formula & space group & case & functional & remark & work function φ [eV] \\
\hline
(001)-oriented Ni3FeP2 surface & C2/c & film 10.3 angstroms in thickness & r2SCAN & doubtful & 4.7 \\
(11-20)-oriented Ni3CoFe3 surface & R3m & film 3.7 angstroms in thickness & r2SCAN & - & 4.0 \\
antimony phosphide & P-1 & two-dimensional crystal, 4 layers thick & rVV10 & doubtful & 4.6 \\
WFe5Al4 & P4/mmm & (101) surface, 11.3 Å film & PBEsol & - & 4.2 \\
(001)-oriented RuNb2 surface & I4/mmm & film 9.6 angstroms in thickness & PBEsol & - & 4.1 \\
(010)-oriented Cr5V surface & Cmmm & film 18.0 angstroms in thickness & PBEsol & - & 4.9 \\
(10-10)-oriented MoSc6As2 surface & P-62m & film 6.3 angstroms in thickness & WC & doubtful & 2.4 \\
(001)-oriented orthorhombic perovskite NbSrO3 surface & - & film 11.3 angstroms in thickness & r2SCAN & - & 2.8 \\
(11-20)-oriented V2CGe surface & R3m & film 7.4 angstroms in thickness & PBEsol & - & 4.1 \\
(110)-oriented ZnYMgCa surface & P4mm & film 5.0 angstroms in thickness & r2SCAN & - & 3.0 \\
Ba4In2O & I41/amd & (001) surface, 7.6 Å film & HSE06 & - & 2.5 \\
PtScMg & - & (001)-oriented slab, ~8 Å thick, indexed on the ordered crystal's axes, outermost Sc replaced by Ti & BLYP & - & 3.7 \\
Ni2BaSi & - & (100)-oriented slab, ca. 10 Å thick, outermost barium exchanged for strontium & r2SCAN & - & 3.2 \\
(100)-oriented Pd4Nb surface & I4/m & film 9.4 angstroms in thickness & vdW-DF3-opt2 & - & 4.8 \\
(11-20)-oriented GaYGe surface & P3m1 & film 10.3 angstroms in thickness & r2SCAN & doubtful: the cell's symmetry or starting geometry may have kept it from a lower structure & 4.1 \\
MoVSi & - & (10-10)-oriented slab, ~12 Å thick, indexed on the ordered crystal's axes, outermost V replaced by Nb & PBEsol & - & 4.6 \\
(100)-oriented Ru2YbSi2 surface & I4/mmm & film 8.3 angstroms in thickness & PBEsol & - & 4.4 \\
Al2GaAuLa & - & (100)-oriented slab, t_film ≈ 9 Å, surface ∥ parent {100}_tet, Sn replacing the outermost Al & HSE06 & - & 4.1 \\
Hf6PtSe2 & P-62m & (10-10) surface, 6.4 Å film & HSE06 & - & 3.8 \\
(11-20)-oriented Nb4B2SnAs surface & P-6m2 & film 8.3 angstroms in thickness & SOGGA & - & 3.9 \\
(100)-oriented WTa2B2 surface & P4/mbm & film 9.1 angstroms in thickness & vdW-DF3-opt1 & - & 4.5 \\
(110)-oriented FeCrVSi surface & F-43m & film 6.0 angstroms in thickness & PBEsol & - & 4.8 \\
Hf3Si & - & (111)-oriented slab, ca. 7 Å thick, outermost hafnium exchanged for titanium & PBEsol & - & 4.2 \\
(10-10)-oriented MnSc6As2 surface & P-62m & film 18.7 angstroms in thickness & r2SCAN & - & 3.0 \\